Compound  Symmetry  Method  Computed bandgap [eV]
Ce2Br5Cl  Pm, monoclinic  HSE  4.4
K2Tl3GaBr6  C2/m, monoclinic  r²SCAN+rVV10  2.6
cubic Cr3B7O13Br  -  HSE  4.3
Ce5B2N6  C2/m  HSE  0.0